DFT results

Formula  Symmetry  System  Method  Remark  Result
0.25 ML O(fcc)/Ir(111)-(2×2)  -  O atom (bonded to 3 Ir of the surface) of reacted N2O (split into N2 (on Ir) and O (on Ir)), coverage 0.98 × 10¹⁴ cm⁻²  RPBE ΔSCF on r2SCAN+rVV10 geometries  not checked against measurements; other products may be lower  O 1s XPS chemical shift referenced to O bonded to N in the free N₂O molecule after addition of the adsorbate-free surface's work function -6.20 eV
SiO₂(101) (α-cristobalite, single SiOH: 4.9 nm⁻²)  -  O atom (in a molecule with no bond to the surface; bonded to H and C; donating an H bond to O) of intact adsorbed HCOOH, coverage 0.61 × 10¹⁴ cm⁻²  HSE06 ΔSCF on r2SCAN+rVV10 geometries  not checked against measurements  O 1s binding energy shift relative to O bonded to H and C in gas-phase HCOOH -0.81 eV
cubic Y2O3  Ia-3  Si on Y's site, charge -1, on the Y site with 6 O at 2.25 to 2.33 Å, atom: O with 1 Si at 1.70 Å and 3 Y at 2.40 to 2.47 Å, 1.7 Å from the defect  HSE06 ΔSCF on r2SCAN geometries  such values missed their lab check  O 1s core-electron binding energy shift (ΔCEBE) relative to the pristine lattice 0.71 eV
HfO₂/SiO₂/Si(001) stack with Al doping in the dielectric  -  O atom (bonded to 2 Hf at 1.88 to 1.98 Å with an angle of 136°; 4.0 Å into the amorphous HfO2 from the SiO2/HfO2 interface nearest the channel's upper face) in a stack  HSE06 ΔSCF  atoms' shifts narrowly missed their lab check; one small model of the interface; includes this model's interface dipole  O 1s photoelectron peak shift in binding energy, zeroed at the mean line within the amorphous SiO₂ film on the channel's upper side -1.40 eV
bixbyite indium oxide  Ia3̄, No. 206  nitrogen-hydrogen pair (N_{O}–Hᵢ), charge 0, atom: O with 4 In at 2.11 to 2.28 Å, 2.8 Å from the defect  r2SCAN ΔSCF  such values missed their lab check  O 1s core-electron binding energy shift (ΔCEBE) relative to the pristine lattice -0.20 eV; O 1s BE shift due to initial-state effects, relative to the perfect lattice -0.18 eV; final-state term of the O 1s CLS (referenced to the defect-free bulk) -0.02 eV
amorphous InGaZnO_x (In/Ga/Zn molar ratio 2/1/1)  -  O atom (of a hydroxyl; neighbours Ga at 1.92 Å (which has 5 O), Zn at 2.03 Å (5 O), In at 2.35 Å (4 O); H at 0.975 Å; 0.98 Å from the defect) at interstitial H (charge -1; as a hydroxyl; nearest metals Ga at 2.4 Å, Zn at 2.6 Å, Ga at 2.6 Å, Ga at 2.6 Å and In at 2.9 Å)  LAK ΔSCF on r2SCAN geometries  a learned potential made the glass; the structure isn't a minimum in HSE06; metals trap two of the electrons, and in HSE06 such forms are almost never as stable as charge +1; includes a lasting rearrangement of the glass; without the cell's charged background, about 0.2 eV higher per unit of positive charge  XPS chemical shift ΔE_b of the O 1s level relative to its mean in the defect-free film 2.59 eV
TiN(001)/a-Al₂O₃/TiN(001) stack with 5.2 extra O atoms per nm²  -  O atom (bonded to 2 Al at 1.80 to 1.82 Å and 1 Ti at 1.91 Å; 2.5 Å from the defect's centre; 1.8 Å into the amorphous Al2O3 from the electrode's outer plane) at an O vacancy (1.9 Å into the amorphous Al2O3 from the electrode's outer plane) in a stack  LAK ΔSCF on r2SCAN geometries  atoms' shifts narrowly missed their lab check; one small model of the interface; the stack has a lower, rebuilt form  XPS binding-energy shift of O 1s from the same atom's defect-free value 0.56 eV
tetragonal germanium dioxide  -  aluminum-hydrogen pair (Al_{Ge}–Hᵢ), charge 0, atom: O with 2 Ge at 1.86 to 1.87 Å and 1 Al at 1.88 Å, 1.9 Å from the defect  HSE06 ΔSCF on r2SCAN geometries  such values missed their lab check  O 1s core-electron binding energy shift (ΔCEBE) relative to the pristine lattice -0.43 eV
non-crystalline HfO₂ layer over a non-crystalline Al₂O₃ underlayer  -  O atom (bonded to 3 Hf at 2.06 to 2.22 Å; 1.7 Å from the defect's centre; 2.6 Å into the amorphous HfO2 from the interface) at an O vacancy (charge +2; 4.1 Å into the amorphous HfO2 from the interface) in a stack  r2SCAN ΔSCF on HSE06 geometries  atoms' shifts narrowly missed their lab check; one small model of the interface  O 1s chemical shift from the average binding energy in the bulk-like region of the amorphous HfO₂ in the absence of the defect 0.88 eV
amorphous-phase InGaZnO₄  -  O atom (of a hydroxyl; neighbours Zn at 1.93 Å (which has 4 O), In at 2.25 Å (5 O), In at 2.33 Å (4 O); H at 0.973 Å; 0.97 Å from the defect) at interstitial H (charge -1; as a hydroxyl; nearest metals Zn at 2.4 Å, Ga at 2.6 Å, In at 2.6 Å, In at 2.9 Å and Zn at 3.2 Å)  LAK ΔSCF on r2SCAN geometries  a learned potential made the glass; it may ionize in a larger cell; metals trap two of the electrons, and in HSE06 such forms are almost never as stable as charge +1; includes a lasting rearrangement of the glass; without the cell's charged background, about 0.2 eV higher per unit of positive charge  XPS chemical shift ΔE_b of the O 1s level relative to its mean in the defect-free film 1.24 eV
amorphous In-Ga-Zn oxide (In:Ga:Zn = 1:1:2)  -  O atom (neighbours Ga at 1.84 Å (which has 4 O), Ga at 1.85 Å (3 O), In at 2.13 Å (6 O); 2.73 Å from the defect) at an O vacancy holding one H (charge +1; as H on metal; the missing O was bonded to 2 Ga and 1 Zn; nearest metals Ga at 1.8 Å, Ga at 2.1 Å, Ga at 3.2 Å, Zn at 3.4 Å and Zn at 3.4 Å)  r2SCAN ΔSCF  not checked against measurements; a learned potential made the glass; includes a lasting rearrangement of the glass; without the cell's charged background, about 0.2 eV higher per unit of positive charge  XPS chemical shift ΔE_b of the O 1s level relative to its mean in the defect-free film 0.43 eV
amorphous InGaZnO_x (In/Ga/Zn molar ratio 2/3/1)  -  O atom (neighbours Ga at 1.79 Å (which has 4 O), Zn at 1.91 Å (4 O), In at 2.16 Å (4 O); 3.14 Å from the defect) at an O vacancy holding one H (charge -1; as H on metal; the missing O was bonded to 1 In and 2 Ga; nearest metals Ga at 1.8 Å, Ga at 1.8 Å, In at 2.1 Å, Ga at 3.6 Å and Ga at 3.6 Å)  r2SCAN ΔSCF  not checked against measurements; a learned potential made the glass; it may ionize in a larger cell; metals trap two of the electrons, and in HSE06 such forms are almost never as stable as charge +1; without the cell's charged background, about 0.2 eV higher per unit of positive charge  XPS chemical shift ΔE_b of the O 1s level relative to its mean in the defect-free film -0.60 eV
Al₂O₃ layer on the (0001) surface of Al₀.₂₅Ga₀.₇₅N  -  O atom (bonded to 3 Al at 1.78 to 2.00 Å; 6.4 Å from the defect's centre; 5.0 Å into the amorphous Al2O3 from the interface at the Ga face (0001) of Al0.25Ga0.75N) at an O vacancy (charge 0; 3.2 Å into the amorphous Al2O3 from the interface at the N face (000-1) of Al0.25Ga0.75N) in a stack  r2SCAN ΔSCF on HSE06 geometries  atoms' shifts narrowly missed their lab check; one small model of the interface; the glass has partly ordered  XPS binding-energy shift of O 1s from the same atom's defect-free value 0.00 eV
bare (010) surface of NiSi (space group Pnma, b < a and b < c)  -  O atom (bonded to H and C, and to Si of the surface) of intact adsorbed MeOH, coverage 0.89 × 10¹⁴ cm⁻²  r2SCAN ΔSCF on r2SCAN+rVV10 geometries  not checked against measurements; the thin slab distorts; the surface is metastable, as it has a lower form  core-level O 1s binding-energy shift (relative to O bonded to H and C in gaseous MeOH, after adding the adsorbate-free surface's work function) -0.30 eV; initial-state part of the O 1s shift (relative to O bonded to H and C in gaseous MeOH, after adding the adsorbate-free surface's work function) 3.44 eV; final-state (screening) part of the O 1s shift (relative to O bonded to H and C in gaseous MeOH, after adding the adsorbate-free surface's work function) -3.74 eV
(100)-oriented Si₀.₅Ge₀.₅ in the 2×1 dimer reconstruction with one chemisorbed H at every dimer atom  -  O atom (in C4H12HfO4; bonded to C and Hf, and to Si of the surface) of reacted Hf(OMe)4 (inserted into a surface Ge-Si bond), coverage 0.82 × 10¹⁴ cm⁻²  HSE06 ΔSCF on r2SCAN+rVV10 geometries  not checked against measurements; one random arrangement of the alloy; other products may be lower  O 1s core-level shift (CLS) from the O with bonded neighbors C and Hf in an isolated Hf(OMe)4 molecule 0.76 eV
non-crystalline Al₂O₃ layer over a non-crystalline InGaZnO₄ underlayer  -  O atom (bonded to 3 Al at 1.77 to 1.87 Å; 4.3 Å from the defect's centre; 4.6 Å into the amorphous Al2O3 from the interface) at an O vacancy (charge 0; 0.4 Å into the amorphous Al2O3 from the interface) in a stack  PBEsol ΔSCF on HSE06 geometries  atoms' shifts narrowly missed their lab check; one small model of the interface; includes a wider rearrangement of the stack; the band offset between the layers probably has the wrong sign  O 1s chemical shift from the average binding energy in the bulk-like region of the amorphous InGaZnO₄ in the absence of the defect -0.20 eV; initial-state O 1s CLS vs. the mean line of the defect-free a-InGaZnO₄ interior -1.53 eV; O 1s final-state shift, referenced to the mean peak position in the interior of the pristine amorphous InGaZnO₄ 1.33 eV
amorphous Ga-Zn-O with Ga:Zn = 1:5  -  O atom (neighbours Ga at 1.90 Å (which has 3 O), Zn at 2.00 Å (4 O), Zn at 2.00 Å (4 O), Zn at 2.03 Å (4 O); 2.86 Å from the defect) at an O vacancy holding one H (charge -1; as H on metal; the missing O was bonded to 1 Ga and 2 Zn; nearest metals Zn at 1.8 Å, Zn at 2.1 Å, Zn at 2.7 Å, Zn at 2.7 Å and Ga at 2.9 Å)  r2SCAN ΔSCF  not checked against measurements; a learned potential made the glass; metals trap two of the electrons, and in HSE06 such forms are almost never as stable as charge +1; without the cell's charged background, about 0.2 eV higher per unit of positive charge  XPS chemical shift ΔE_b of the O 1s level relative to its mean in the defect-free film 0.03 eV
amorphous InGaZnO_x (In/Ga/Zn molar ratio 4/2/3)  -  O atom (neighbours Ga at 1.93 Å (which has 3 O), Ga at 1.96 Å (4 O), Zn at 1.99 Å (4 O), In at 2.26 Å (5 O); 2.81 Å from the defect) at an O vacancy holding one H (charge +1; as H on metal; the missing O was bonded to 1 In, 1 Ga and 2 Zn; nearest metals Ga at 1.7 Å, Zn at 2.1 Å, In at 2.5 Å, Zn at 2.8 Å and Zn at 3.5 Å)  r2SCAN ΔSCF  not checked against measurements; a learned potential made the glass; without the cell's charged background, about 0.2 eV higher per unit of positive charge  XPS chemical shift ΔE_b of the O 1s level relative to its mean in the defect-free film 0.74 eV
non-crystalline Al₂O₃ layer over a non-crystalline SiO₂ underlayer  -  O atom (bonded to 1 H at 0.98 Å, 1 Si at 1.67 Å and 1 Al at 1.95 Å; bonded to the added H; 1.0 Å into the amorphous Al2O3 from the interface) at an O vacancy with added H (charge +3; 1.9 Å into the amorphous Al2O3 from the interface) in a stack  r2SCAN ΔSCF on HSE06 geometries  atoms' shifts narrowly missed their lab check; one small model of the interface; includes a wider rearrangement of the stack; atoms move off their sites; the passivant doesn't stay bonded at the defect  XPS binding-energy shift of O 1s from the same atom's defect-free value 2.99 eV
SiO₂ on (001) silicon (model 3)  -  O atom (bonded to 2 Si at 1.62 to 1.65 Å with an angle of 132°; 3.1 Å from the defect's centre; 1.5 Å into the amorphous SiO2 from the interface) at a Si dangling bond (backed by three Si, a centre of the Pb family) (charge 0; spin moment 1 μB; 0.9 Å into the Si from the interface) in a stack  r2SCAN ΔSCF on HSE06 geometries  atoms' shifts narrowly missed their lab check; one small model of the interface; the mean of any spin-split line  O 1s chemical shift from the average binding energy in the bulk-like region of the amorphous SiO₂ in the absence of the defect -0.86 eV
amorphous-phase Ga₂O₃  -  O atom (of a hydroxyl; neighbours Ga at 1.95 Å (which has 5 O), Ga at 1.96 Å (5 O); H at 0.975 Å; 0.98 Å from the defect) at interstitial H (charge +1; as a hydroxyl; nearest metals Ga at 2.3 Å, Ga at 2.4 Å, Ga at 2.5 Å, Ga at 2.7 Å and Ga at 3.1 Å)  r2SCAN ΔSCF  a learned potential made the glass; without the cell's charged background, about 0.2 eV higher per unit of positive charge  XPS chemical shift ΔE_b of the O 1s level relative to its mean in the defect-free film 1.14 eV
amorphous HfO₂ on single-layer WS₂  -  O atom (bonded to 2 Hf at 1.94 to 1.99 Å with an angle of 110°; 0.0 Å from the defect's centre; 1.2 Å into the amorphous HfO2 from the interface) at an O dangling bond (backed by two Hf) (charge -1; 1.2 Å into the amorphous HfO2 from the interface) in a stack  r2SCAN ΔSCF on HSE06+D3(BJ) geometries  atoms' shifts narrowly missed their lab check; one small model of the interface  XPS binding-energy shift of O 1s from the same atom's defect-free value -2.51 eV
amorphous In-Zn-O with In:Zn = 5:1  -  O atom (neighbours In at 2.04 Å (which has 5 O), In at 2.05 Å (5 O), In at 2.09 Å (4 O); 2.63 Å from the defect) at interstitial H (charge -1; as H on metal; nearest metals In at 1.9 Å, In at 2.3 Å, Zn at 2.6 Å, Zn at 2.9 Å and In at 3.2 Å)  HSE06 ΔSCF on r2SCAN geometries  not checked against measurements; a learned potential made the glass; usually not the lowest form at this charge; without the cell's charged background, about 0.2 eV higher per unit of positive charge  XPS chemical shift ΔE_b of the O 1s level relative to its mean in the defect-free film -0.34 eV
magnesium oxide  -  hydrogen in an interstitial position, charge -1, atom: O with 6 Mg at 1.97 to 2.24 Å, 2.1 Å from the defect  HSE06 ΔSCF on r2SCAN geometries  such values missed their lab check  O 1s core-electron binding energy shift (ΔCEBE) relative to the pristine lattice -1.27 eV
amorphous In-Ga-Zn oxide (In:Ga:Zn = 2:2:1)  -  O atom (neighbours In at 2.08 Å (which has 6 O), In at 2.13 Å (5 O), In at 2.14 Å (6 O), In at 2.55 Å (6 O); 2.46 Å from the defect) at interstitial H (charge -1; as H on metal; nearest metals In at 1.9 Å, In at 2.0 Å, Ga at 2.8 Å, Ga at 3.0 Å and In at 3.3 Å)  r2SCAN ΔSCF  not checked against measurements; a learned potential made the glass; usually not the lowest form at this charge; without the cell's charged background, about 0.2 eV higher per unit of positive charge  XPS chemical shift ΔE_b of the O 1s level relative to its mean in the defect-free film -0.78 eV
bare Al(111)  -  O atom (in Cl3MoO; bonded to Mo) of the adsorbed product of the step MoOCl4 → MoOCl3* + Cl*, coverage 0.91 per nm²  r2SCAN ΔSCF on r2SCAN+rVV10 geometries  not checked against measurements; the product may have lower forms  O 1s XPS chemical shift referenced to O bonded to Mo in the free MoOCl₄ molecule after addition of the adsorbate-free surface's work function -5.07 eV; O 1s initial-state shift vs. Mo-bound O in MoOCl₄(g), adsorbate-free surface work function added -2.41 eV; O 1s core-level shift minus its initial-state part, both relative to O bonded to Mo in gas-phase MoOCl₄ and with the adsorbate-free surface work function added -2.66 eV
Si(100)-(2×1) with the dangling bond of every dimer atom saturated by one H  -  O atom (in C5H13AlO; bonded to C and Al, and to Si of the surface) of reacted AlMe2(OiPr) (inserted into a surface Si-Si bond), coverage 0.85 × 10¹⁴ cm⁻²  r2SCAN ΔSCF on r2SCAN+rVV10 geometries  not checked against measurements; other products may be lower  ΔE_B(O 1s) relative to gas-phase Al(CH3)2(OiPr) (O bonded to C and Al) 0.86 eV; initial-state part of the O 1s shift (relative to O bonded to C and Al in gaseous AlMe2(OiPr)) 2.75 eV; final-state (screening) part of the O 1s shift (relative to O bonded to C and Al in gaseous AlMe2(OiPr)) -1.89 eV
hydroxylated monoclinic HfO2(-111), with 2.3 terminal OH and 2.3 bridging OH per nm²  -  O atom (in Cl3MoO; bonded to Mo) of the adsorbed product of the step O-H* + MoOCl4 → O-MoOCl3* + HCl, coverage 0.76 per nm²  HSE06 ΔSCF on r2SCAN+rVV10 geometries  not checked against measurements; the product may have lower forms; less sure, as electrons probably drifted into a level that the hole pulls down  chemical shift ΔE_b of the oxygen 1s binding energy relative to oxygen bonded to molybdenum in MoOCl₄ vapour -2.99 eV
amorphous InGaZnO_x (In/Ga/Zn molar ratio 5/1/6)  -  O atom (of a hydroxyl; neighbours Zn at 2.14 Å (which has 4 O), In at 2.20 Å (6 O), In at 2.40 Å (6 O); H at 1.002 Å; 1.0 Å from the defect) at interstitial H (charge -1; as a hydroxyl; nearest metals In at 2.2 Å, Zn at 2.4 Å, Zn at 2.5 Å, In at 2.5 Å and In at 2.9 Å)  LAK ΔSCF on r2SCAN geometries  a learned potential made the glass; metals trap two of the electrons, and in HSE06 such forms are almost never as stable as charge +1; includes a lasting rearrangement of the glass; without the cell's charged background, about 0.2 eV higher per unit of positive charge  XPS chemical shift ΔE_b of the O 1s level relative to its mean in the defect-free film 1.37 eV
HfO2 on In-terminated InP(001)  -  O atom (bonded to 2 Hf at 2.02 to 2.27 Å and 1 In at 2.17 Å; 1.6 Å into the amorphous HfO2 from the interface) in a stack  r2SCAN ΔSCF on HSE06 geometries  atoms' shifts narrowly missed their lab check; one small model of the interface  oxygen 1s binding energy minus its average over the interior of the amorphous HfO₂ layer -0.17 eV
amorphous Ga-Zn-O with Ga:Zn = 5:1  -  O atom (neighbours Ga at 1.86 Å (which has 4 O), Ga at 1.87 Å (4 O), Zn at 1.97 Å (4 O); 2.23 Å from the defect) at an O vacancy (charge +2; the missing O was bonded to 2 Ga and 1 Zn; nearest metals Ga at 2.0 Å, Zn at 2.4 Å, Ga at 2.9 Å, Ga at 3.0 Å and Ga at 3.1 Å)  LAK ΔSCF on r2SCAN geometries  not checked against measurements; a learned potential made the glass; includes a lasting rearrangement of the glass; without the cell's charged background, about 0.2 eV higher per unit of positive charge  XPS chemical shift ΔE_b of the O 1s level relative to its mean in the defect-free film 0.51 eV
HZO  Pc, No. 7  gallium-silicon pair (Ga_{Hf}–Si_{Hf}), polar orthorhombic phase, Hf and Zr in alternate (001) planes, charge -1, atom: O with 1 Si at 1.66 Å, 1 Ga at 1.93 Å and 1 Zr at 2.23 Å, 1.7 Å from the defect  HSE06 ΔSCF on r2SCAN geometries  such values missed their lab check  ΔE_B(O 1s) relative to the same site in the perfect lattice 0.92 eV; O 1s core-level binding energy shift relative to the average over O sites in the perfect crystal 0.67 eV